DFT results

indium monophosphide (InP) [F-43m] (in compression along [110], other stresses relaxed) was studied in RPBE (remark: past the first instability in r2SCAN), where its compressive load per unit instantaneous area at 14% axial shortening equals 14.6 GPa, its compressive load per unit instantaneous area at 16% axial shortening equals 17.0 GPa, its compressive load per unit instantaneous area at 18% axial shortening equals 18.9 GPa, its compressive load per unit instantaneous area at 18.8% axial shortening equals 19.3 GPa, its compressive load per unit instantaneous area at 20% axial shortening equals 18.8 GPa and its compressive load per unit instantaneous area at 22% axial shortening equals 11.8 GPa.